DFT results

crystal  case  theory  remark  local density of states at the Fermi energy in cation plane 13 [per eV per cation]  local density of states at the Fermi energy in cation plane 14 [per eV per cation]  local density of states at the Fermi energy in cation plane 15 [per eV per cation]  local density of states at the Fermi energy in cation plane 16 [per eV per cation]  local density of states at the Fermi energy in cation plane 17 [per eV per cation]
shorted PbZr₀.₅Ti₀.₅O₃-based FeCAP (P4mm phase, (001) orientation) with V(001) electrodes  17 cation planes thick, ending in PbO, ordered alloy, bcc V strained to fit the film, single domain, planes counted from the interface that the polarization points away from  r2SCAN+rVV10  not checked against measurements; the electrode is strained by up to 5.3%; an interface reacted  0.00065  0.0015  0.017  0.043  0.30